According to PBEsol, randomly placed I atoms on Ir sites in Ir (space group Fm-3m) (5.8 per 100 lattice sites) has a typical spacing from one iodine atom to the closest other iodine atom of 3.54 Å, a typical shortest I–Ir distance for each I atom of 2.69 Å and a typical spacing from one iridium atom to the closest other iridium atom of 2.68 Å.